{"formula": "oxygen interstitial close to the amorphous HfO₂/amorphous InGa₃Zn₂O₈ interface", "case": "layer: amorphous HfO₂, distance from interface 2: 4.1 Å, bonded atoms: 2 Hf + 1 O (charge 0), 5 Hf (charge -2)", "xc": "r2SCAN meta-GGA", "remark": "one site in one model; not converged with the cell's size; its depth differs with its charge; the same calculation in HSE06 missed its lab check", "transition level above valence band of amorphous InGa3Zn2O8 (0/-2) [eV]": 0.78}